Simulation summary

compound & space group & case & method & remark & E$_{form}$ [eV atom⁻¹] \\
\hline
LaNbN$_{2}$Cl$_{2}$ & R3m & - & PET-OMat-S+D3(BJ) (machine-learned potential) & - & -1.60 \\
HfZr$_{4}$TaNbN$_{7}$ & Cm & - & PET-MAD-S 1.6 (machine-learned potential) & - & -1.71 \\
ordered Cs$_{0.5}$Li$_{0.5}$Br$_{0.5}$Cl$_{0.5}$ & P4/nmm & - & DFT (PBE) & - & -1.84 \\
MgZnSiO$_{4}$ & I2$_{1}$2$_{1}$2$_{1}$ & - & MACE-MPA-0+D3(BJ) (machine-learned potential) & - & -2.60 \\
titanium(IV) chloride & P2/c & - & PBE+D3(BJ) & - & -1.65 \\
ordered BaSe$_{0.75}$S$_{1.25}$ & P1 & - & MACE-MPA-0+D3(BJ) (machine-learned potential) & - & -1.49 \\
lanthanum dititanate pyrochlore & - & - & DFT (PBEsol) & doubtful: it includes the strain energy of another functional's geometry & -3.35 \\
CdTeMoO$_{6}$ & P$\bar{4}$2$_{1}$m & - & rev-vdW-DF2 & - & -1.67 \\
Ga2TeSe & - & sheet & PBE+D4 & doubtful: it includes the strain energy of another functional's geometry & -0.31 \\
YAlSc$_{4}$N$_{6}$ & Cm & - & DFT (PBEsol) & doubtful: it includes the strain energy of another functional's geometry & -1.84 \\
TaMoN$_{2}$ & P$\bar{3}$m1 & - & DFT (PBEsol) & - & -0.89 \\
TaWS$_{4}$ & Cm & - & MACE-MPA-0 (machine-learned potential) & doubtful: it includes the strain energy of another functional's geometry & -0.90 \\